Calculated properties

monoclinic NaAsSeS (space group No. 9); HSE; calculated band gap: 1.36 eV
monoclinic TlCuBF$_{6}$ (space group No. 11); r²SCAN; largest atomic moment: 0.76 μB; magnetisation: 0.00 T; lead of parallel spins over the best other order: -1 meV per magnetic atom
hexagonal SiHBr$_{3}$ (space group No. 173); r2SCAN+D4; magnetic moment: 0.00 μB per atom
triclinic Ca$_{2}$H$_{13}$B$_{3}$ (space group No. 1); r²SCAN; calculated gap's slope with the logarithm of the volume: 1.77 eV; gap's slope with pressure: -121.7 meV per GPa; calculated least direct gap's slope with the logarithm of the volume: 1.77 eV
cubic NbFeBa$_{2}$O$_{6}$ (space group No. 225); r2SCAN+U; formation energy: -2.93 eV per atom
tetragonal BiSnAlBa (space group No. 139); r²SCAN; density: 6.35 g/cm³; energy above competing phases: 50 meV/atom; cohesive energy: 3.32 eV/atom; states at Fermi level: 0.25 per eV per atom
trigonal ordered Zr$_{1.5}$Ti$_{1.5}$PS$_{2}$ (space group No. 156); r²SCAN (remark: the magnetic order is undecided); magnetic moment: 0.14 μB per atom
cubic NiO$_{2}$ (space group No. 205); r2SCAN+rVV10; formation energy: -0.79 eV per atom